First-principles data

Calculations on trigonal intermetallic Zr2Ni4GaAl (P-3m1) with r2SCAN meta-GGA yield an unscreened Drude ħω_p of 4.44 eV, a minimum unscreened ħω_p over polarizations of 3.70 eV, a lowest plasmon excitation energy of 15.11 eV, a solar-weighted absorptance of an optically thick sample of 48 %, a visible transmittance T_vis at a film thickness of 10 nm of 27 % and a hyperbolic window width of 0.00 eV. Calculations on tetragonal intermetallic Sc5Zn4Ga (P4/mmm) with r2SCAN meta-GGA yield an unscreened Drude ħω_p of 3.88 eV, a minimum unscreened ħω_p over polarizations of 3.41 eV, a lowest plasmon excitation energy of 13.56 eV, a solar-weighted absorptance of an optically thick sample of 47 %, a visible transmittance T_vis at a film thickness of 10 nm of 26 % and a hyperbolic window width of 0.00 eV. With r2SCAN meta-GGA, we obtain for tetragonal ScSbSe (P4/nmm) an unscreened Drude ħω_p of 5.06 eV, a minimum unscreened ħω_p over polarizations of 1.28 eV, a lowest plasmon excitation energy of 17.34 eV, a solar-weighted absorptance of an optically thick sample of 50 %, a visible transmittance T_vis at a film thickness of 10 nm of 38 % and a hyperbolic window width of 0.91 eV. Calculations on tetragonal intermetallic MnNi2Pd (P4/mmm) with r2SCAN meta-GGA yield an unscreened Drude ħω_p of 5.90 eV, a minimum unscreened ħω_p over polarizations of 5.82 eV, a lowest plasmon excitation energy of 10.12 eV, a solar-weighted absorptance of an optically thick sample of 38 %, a visible transmittance T_vis at a film thickness of 10 nm of 16 % and a hyperbolic window width of 0.00 eV. Calculations on cubic ytterbium boride (YbB6) (Pm-3m) with r2SCAN meta-GGA yield an unscreened Drude ħω_p of 1.73 eV, a lowest plasmon excitation energy of 18.90 eV, a solar-weighted absorptance of an optically thick sample of 70 %, a visible transmittance T_vis at a film thickness of 10 nm of 72 % and a ⟨ε2^inter⟩ (800–2500 nm) of 13. With r2SCAN meta-GGA, we obtain for tetragonal intermetallic Ir5In2Sn5 (I4mm) an unscreened Drude ħω_p of 2.64 eV, a minimum unscreened ħω_p over polarizations of 2.53 eV, a lowest plasmon excitation energy of 14.79 eV, a solar-weighted absorptance of an optically thick sample of 51 %, a visible transmittance T_vis at a film thickness of 10 nm of 28 % and a hyperbolic window width of 0.00 eV. With r2SCAN meta-GGA, we obtain for orthorhombic platinum silicide (Pt3Si2) (Cmcm) an unscreened Drude ħω_p of 5.60 eV, a minimum unscreened ħω_p over polarizations of 4.31 eV, a lowest plasmon excitation energy of 21.36 eV, a −ε′/ε″ (633 nm) of 0.10, a solar-weighted absorptance of an optically thick sample of 43 % and a visible transmittance T_vis at a film thickness of 10 nm of 31 %. With r2SCAN meta-GGA, we obtain for monoclinic intermetallic Ba2InGa3 (Cm) an unscreened Drude ħω_p of 2.25 eV, a minimum unscreened ħω_p over polarizations of 1.82 eV, a lowest plasmon excitation energy of 11.00 eV, a solar-weighted absorptance of an optically thick sample of 43 %, a visible transmittance T_vis at a film thickness of 10 nm of 15 % and a hyperbolic window width of 0.00 eV.